Simulation summary

rev-vdW-DF2 predicts that an ordered monolayer of the thiol C6HF5S (R-SH → RS* + ½ H2, R = pentafluorophenyl) on bare Cu(100) (remark: not checked against measurements; without the metal adatoms that real thiolates bind; a small difference, which magnifies errors) has an energy change per molecule added on taking the packing density from 2.63 to 3.16 per nm² (negative if energy is released) of -2.0 eV and an energy change per molecule added on taking the packing density from 3.16 to 3.94 per nm² (negative if energy is released) of -2.2 eV.

BEEF-vdW on rev-vdW-DF2 geometries predicts that an ordered monolayer of the thiol C12H10S (R-SH → RS* + ½ H2, R = biphenyl-4-yl) on Ni(111) (clean surface) (remark: not checked against measurements; a small difference, which magnifies errors) has an energy change per molecule added on taking the packing density from 3.21 to 3.85 per nm² (negative if energy is released) of -1.5 eV and an energy change per molecule added on taking the packing density from 3.85 to 4.81 per nm² (negative if energy is released) of -0.9 eV.